DFT results

Task: estimate the r²SCAN result for Si with an a-Zr$_{0.9}$Ta$_{0.1}$O$_{2.05}$ overlayer (remark: a learned potential made the glass; this method failed its lab check).
Answer: dielectric film density 5.495 g/cm^3 and optical dielectric constant of the insulator 4.392

Q: What does r²SCAN give for amorphous Ta0.6Si0.4O2.3 on Si3Ge (remark: a learned potential made the glass; this method failed its lab check)?
A: The dielectric film density is 5.042 g/cm^3 and the optical dielectric constant of the insulator is 3.119.

Task: estimate the r²SCAN result for InP with an a-Tm$_{0.8}$Nb$_{0.2}$O$_{1.7}$ overlayer (remark: a learned potential made the glass; this method failed its lab check).
Answer: dielectric film density 8.161 g/cm^3 and optical dielectric constant of the insulator 4.004

Task: estimate the r²SCAN result for GaN with an a-Si$_{0.7}$La$_{0.3}$O$_{1.85}$ overlayer (remark: a learned potential made the glass).
Answer: dielectric film density 3.564 g/cm^3 and optical dielectric constant of the insulator 2.716